When Si on C's site next to vanadium (V, which isn't a vacancy) on Si's site in 4H-SiC (P63mc) (4H polytype, charge 0, spin 1/2, on the quasi-cubic site of C and the quasi-cubic site of Si, about C1 symmetry, nucleus: Si with 3 Si at 2.18 to 2.19 Å and 1 V at 2.28 Å, part of the defect, 2.28 Å from the atom with the most spin) is calculated with DD-PBE0 on HSE06 geometries (remark: the isotropic part lacks core polarization), the ²⁹Si isotropic hf coupling (Axx + Ayy + Azz)/3 is 40.5 MHz and the ²⁹Si anisotropic hyperfine parameter b (with A∥ = a + 2b) is 0.49 MHz.

We ran transition-state theory on r2SCAN+rVV10 on the reaction N2H4 → NH2* + NH2* (dissociative adsorption) on bare Au(111) (1.16 nm² cell) (remark: this method missed its lab check on barriers) and found that its log10 of the rate constant in s⁻¹ from the adsorbed state at 400 °C is 2.9.

We ran HSE06-D3(BJ)//r2SCAN+rVV10 on the etch step *Ga + *NH + HF(g) + HF(g) → *Ga-F + *NH-H + HF(g) (HF splitting its H-F bond over Ga and NH, with a second HF as the proton's relay) on OH/H-terminated GaN(101̄0) (one OH per surface Ga, one H per surface N) (0.99 nm² cell) and found that its calculated gap between the highest occupied and lowest unoccupied levels of the thin slab before reaction, including surface states is 3.84 eV, its energy of the highest occupied state of the initial slab, referenced to vacuum is -7.14 eV, its lowest unoccupied level of the slab relative to the vacuum level before reaction is -3.30 eV, its calculated electronic gap of the thin product slab (surface states included, no gas-phase products present) is 3.85 eV, its highest occupied energy level of the slab relative to vacuum after the reaction step and removal of any gaseous product is -7.40 eV and its lowest unoccupied energy level of the slab relative to vacuum after the reaction step and removal of any gaseous product is -3.56 eV.

We ran r2SCAN+rVV10//rev-vdW-DF2 on adsorbed SiI₄ on the silicon-terminated (210) surface of HfSi (indexed with b < c < a) (remark: the same calculation in rev-vdW-DF2 missed its lab check on binding energies; an adsorbate has partly split; a pose with a barely broken bond is lower; some starts fell apart, so it may be short-lived) and found that its ΔG_ads (harmonic approximation, 200 °C, 10 Pa) is -2.02 eV, its ΔG_ads (harmonic approximation, 300 °C, 10 Pa) is -1.77 eV and its ΔG_ads (harmonic approximation, 400 °C, 10 Pa) is -1.52 eV.

We ran TASK on C_Si near the 4H-SiC(11̄00)/SiO₂ interface (0.3 Å into the amorphous SiO2 from interface 1, at a site bonded to 1 C + 3 O) (remark: one site in one model; shallow levels aren't counted; includes a wider rearrangement of the stack; involves a charge that breaks a bond of the interface's own) and found that its stable charge state at the VBM of 4H-SiC is 0.00 e and its q(EF = EC), 4H-SiC is -2 e.

We ran r²SCAN on a Ga atom (bonded to 4 O; 3.44 Å from the defect) at interstitial H (charge -1; as a hydroxyl; nearest metals Zn at 2.4 Å, Zn at 2.5 Å, Zn at 2.6 Å, Zn at 2.6 Å and Ga at 3.2 Å) in gallium zinc oxide (amorphous, 1 Ga per 2 Zn) (remark: such values missed their lab check; a learned potential made the glass; metals trap two of the electrons, and in HSE06 such forms are almost never as stable as charge +1; includes a lasting rearrangement of the glass) and found that its ⁷¹Ga C_Q is 19.0 MHz and its asymmetry ηQ of the quadrupole coupling tensor is 0.33.

When the reaction Cu(P(CH3)3)(acac)* + H* → Cu(P(CH3)3)* + Hacac* on Al/Cu-terminated θ-CuAl2(101) (Hacac: acetylacetone (enol), acac: acetylacetonate) is calculated with harmonic transition-state theory on RPBE//rev-vdW-DF2 (remark: only an estimate, as no saddle converged), the base-10 logarithm of the per-site forward rate constant in s⁻¹ at 200 °C and unit coverages is 2.8, the base-10 logarithm of the per-site forward rate constant in s⁻¹ at 300 °C and unit coverages is 4.5, the base-10 logarithm of the per-site forward rate constant in s⁻¹ at 400 °C and unit coverages is 5.8 and the log10 of the reverse reaction rate per site in s⁻¹ at unit coverages and 300 °C is 7.3.

We ran r2SCAN+rVV10 on hafnium(IV) sulfide (No. 164) (1T polytype, in tension along [2-1-10], other stresses relaxed) (remark: past the first instability in r2SCAN+rVV10) and found that its tensile Cauchy stress σ at a strain of 25.6% is 20.2 GPa.

When chlorine trapped by the ruthenium vacancy in ruthenia (No. 136) (Cl next to 1 O) is calculated with r2SCAN+rVV10 on rescaled r2SCAN geometries (remark: not checked against measurements; run without spin, though r2SCAN would give the crystal moments), the interstitial Cl–vacancy binding energy without zero-point correction (positive = attractive) is 3.38 eV and the energy released when the vacancy captures an interstitial Cl atom (positive if exothermic, with r²SCAN zero-point correction) is 3.39 eV.

When a pair made of Ti replacing Hf and the O vacancy in hafnon (hafnium(IV) silicate) (in its lowest form at each charge) is calculated with HSE06 (remark: the supercell may bias an open shell's anisotropy; not checked against measurements), the ε(+1/0) − E_VBM at ΔV/V = -1.5% (hydrostatic) is 3.618 eV, the ε(+1/0) − E_VBM at ΔV/V = +1.5% (hydrostatic) is 4.044 eV, the (+1/0) charge transition level above the VBM at -2% biaxial strain in the (001) plane is 3.460 eV, the (+1/0) charge transition level above the VBM at -1% strain under uniaxial stress along [100], most favorable defect orientation is 3.828 eV and the (+1/0) charge transition level above the VBM at +1% strain under uniaxial stress along [100], most favorable defect orientation is 4.002 eV.

We ran HSE06 on a pair made of B at a substitutional site and Ge at a substitutional site in carbon (No. 227) (charge 0, spin 1/2, about C3v symmetry, nucleus: Ge with 3 C at 1.78 Å and 1 B at 1.86 Å, part of the defect, 1.86 Å from the atom with the most spin) (remark: the isotropic part lacks core polarization) and found that its ⁷³Ge A-tensor principal component with the smallest absolute value is -31.4 MHz, its germanium-73 hyperfine tensor eigenvalue with the middle absolute value is -31.4 MHz and its germanium-73 hyperfine interaction along the principal axis of strongest coupling is -103 MHz.

When gaseous Sn(MeCp)2 (name: bis(methylcyclopentadienyl)tin) is calculated with ωB97X-D3(BJ), the shortest center-to-ligand Sn-C distance is 2.537 Å, the longest center-to-ligand Sn–C distance is 2.858 Å and the MeCp-Sn-MeCp angle is 145 degrees.

When an In atom (neighbours O at 2.11, 2.17, 2.21 and 2.43 Å; H at 1.74 Å; nearest metal Ga at 3.09 Å; 1.74 Å from the defect) at an O vacancy with one H 2.5 Å away (charge -1; as H on metal; the missing O was bonded to 3 In and 1 Ga; the metals nearest to the vacant site are Ga at 1.6 Å, In at 2.1 Å, In at 2.2 Å, In at 2.4 Å and In at 3.6 Å) in a-InGaZnO (In:Ga:Zn = 10:1:1) is calculated with r²SCAN (remark: not checked against measurements; a learned potential made the glass; the structure isn't a minimum in HSE06; metals trap two of the electrons, and in HSE06 such forms are almost never as stable as charge +1; without the cell's charged background, about 0.2 eV higher per unit of positive charge; with the core hole its sign may differ), the initial-state chemical shift of the In 1s binding energy from its mean in the defect-free film is 0.45 eV and the initial-state ΔBE(In 1s) vs. the same atom without the defect is -0.38 eV.

We ran r²SCAN on Re replacing Mo in 2H-moly disulfide (2H polytype, at the measured lattice, charge +1) and found that its average Bader charge of 6 S atoms 2.4 Å from the defect center is -0.55 e, its average Bader charge of 6 Mo atoms 3.2 Å from the defect center is 1.27 e and its average Bader charge of 3 S atoms 4.0 Å from the defect center is -0.61 e.

We ran r2SCAN+rVV10 on Ti(OiPr)4 adsorbed on fluorinated rutile SnO2(110), with 4.7 terminal F and 4.7 bridging F per nm² (coverage 0.58 per nm², intact) (remark: the gap nearly closes, so it's sensitive to the cell and method) and found that its E_ads,nl (nonlocal dispersion part of the adsorption energy) is -0.79 eV.

When the aqueous cleavage of the Al-As bond of Al(OH)2(H2O)-AsH2 (a cluster model of AlAs) by water (3 further explicit waters, in pure water, hydrolysis) is calculated with ωB97M-V/C-PCM//B3LYP-D4 (remark: this method missed its lab check; the change with temperature is unreliable; the metal has fewer neighbors than in many solids, so may react far more easily than its film; the metal may hold too few waters; ωB97M-V's barriers on metals are below measured ones), the decadic logarithm of the Eyring–Polanyi rate per bond in s⁻¹ at 80 °C in neat water is 6.6 and the decadic logarithm of the Eyring–Polanyi rate per bond in s⁻¹ at 160 °C in neat water is 7.7.